[rMS-RPBEl] SrMgYTaO6 [F-43m, No. 216]: electron band mass = 0.80 mₑ
[rVV10] C4H6N4O3Se2 [P-1, No. 2]: electron band mass = 2.52 mₑ
[GGA-PBEsol] KTlCa2Br6 [R3, No. 146], in the unit cell of KTlPb2Br6: electron band mass = 0.77 mₑ
[PBEsol+D3] C26H12S8 [P-1, No. 2] (remark: doubtful): electron band mass = 3.05 mₑ